Simulation summary

1. BiSbSn2O7 (No. 74): PBE atomic volume 13.9 A^3/atom